DFT results

* ScCuZnP₂ (P3m1): r²SCAN volume per atom 16.2 Å3/atom